Calculated properties

When a nanosheet of PbGeCTe (-2% biaxial strain in its plane) is calculated with GGA-PBEsol (remark: doubtful), the work function φ is 3.13 eV. We ran GGA-PBEsol on a nanosheet of IrO2 (+1% biaxial strain in its plane) and found that its work function φ is 6.29 eV. When a sheet of MoReS4 is calculated with r²SCAN, the work function φ is 4.65 eV. We ran r²SCAN on a sheet of VCrCl6 and found that its work function φ is 6.25 eV. When a nanosheet of HfVTe4 is calculated with GGA-PBEsol, the work function φ is 4.83 eV. We ran LDA on a sheet of NbSSe (remark: doubtful) and found that its work function φ is 6.04 eV. We ran GGA-PBE on a sheet of Ge2SSe3 and found that its work function φ is 5.66 eV. When a nanosheet of NbWS4 (-1.5% biaxial strain in its plane) is calculated with GGA-PBE, the work function φ is 5.89 eV. We ran GGA-PBE on a nanosheet of NiSnO2Cl2 (-0.75% uniaxial strain along a shortest lattice vector) (remark: doubtful) and found that its work function φ is 4.69 eV. We ran BLYP on a nanosheet of Sn4Se3STe4 (+2% biaxial strain in its plane) (remark: doubtful) and found that its work function φ is 5.43 eV. We ran GGA-PBE on a nanosheet of MoZrTaS6 and found that its work function φ is 5.49 eV. We ran MS2 on a nanosheet of WReS4 and found that its work function φ is 4.42 eV. When a nanosheet of TiSeTe (on the lattice of HfSeTe) is calculated with GGA-PBE (remark: doubtful), the work function φ is 4.95 eV. We ran GGA-PBEsol on a sheet of Hf4S3Te3Se2 (+2% biaxial strain in its plane) and found that its work function φ is 4.98 eV. When a nanosheet of NiPS3 is calculated with r²SCAN (remark: doubtful), the work function φ is 5.20 eV. When a nanosheet of MnTe (on the lattice of CuTe) is calculated with GGA-PBE, the work function φ is 4.22 eV.